Simulation summary

compound	space group	system	method	computed smallest direct gap [eV]	expt.
Na3LiFe4S8	P1	-	PBEsol	0.493	-
Sb2S3	R-3m	+1.2% biaxial strain in the (0001) plane	HSE06	0.526	unstrained Sb2S3 (Pnma): smallest direct gap = 1.72 eV (single crystal, direct, optical absorption)
La2OSe2	-	two-dimensional (2D) nanosheet	r²SCAN	0.599	-
W3S4Se2	-	two-dimensional (2D) nanosheet	HSE06	2.209	-
Pb2ZrTiO6	Fm-3m	-	LDA	2.431	-
ordered YIn0.5Ga0.5O3	P-6m2, hexagonal	at 8 GPa	HSE06@PBE	4.550	-
cubic perovskite SrTiO3	-	+0.75% shear strain between [110] and [001]	GW (G0W0 from LDA)	3.734	unstrained SrTiO3 (cubic perovskite, Pm-3m): smallest direct gap = 3.75 eV (Γ-Γ)
InAlO3	R3c	-	RPBE	2.589	-